DFT results

Task: estimate the PBEsol+DMFT at 600 K with a fixed double counting result for Fe2BiO (I41/amd).
Answer: magnetic-ion character at the poorer band edge in DMFT, set to 0 if gapless or if a wide band determines the gap 0.00 % and average long-lived magnetic moment of the Fe atoms from DMFT 2.71 μ_B

Task: estimate the r²SCAN result for the (100) surface plane of tetragonal Fe9Ni2Pt5 (P4/mmm, #123).
Answer: surface energy σ 2.25 J/m²

Task: estimate the GGA-PBEsol result for triclinic MnV11N6H2 (P1, #1).
Answer: magnetic moment 0.00 Bohr magnetons per atom

Task: estimate the r2SCAN+rVV10 result for orthorhombic Y4Zr4O5N4I6 (Immm, #71).
Answer: formation enthalpy -2.53 eV per atom

Q: What does r2SCAN+rVV10 give for monoclinic Ge3SiTe5 (P21/c, #14)?
A: The calculated energy gap is 0.28 eV.

Q: What does HSE06+D3 give for orthorhombic Cu5Se3 (Pmmn, #59)?
A: The calculated energy gap is 0.00 eV.

Q: What does r2SCAN+U give for monoclinic Cs5Ni2Fe3O10 (Cc, #9)?
A: The shear modulus μ is 16 GPa and the elastic modulus (E) is 45 GPa.

Q: What does r²SCAN give for monoclinic TaFeAl2 (Cm, #8)?
A: The density ρ is 8.33 g/cm³, the energy relative to competing phases is 99 meV per atom, the atomization energy per atom is 5.19 eV per atom and the DOS at the Fermi level is 0.64 per eV per atom.